At the optB88-vdW//rev-vdW-DF2 level, Al(N(CH₃)₂)3Cl* → Al(N(CH₃)₂)3* + Cl* on the Al/Ru-terminated RuAl(110) surface (remark: the same calculation in rev-vdW-DF2 missed its lab check) shows an E_TS − E_IS, with the adsorbed reactant as initial state of 0.49 eV.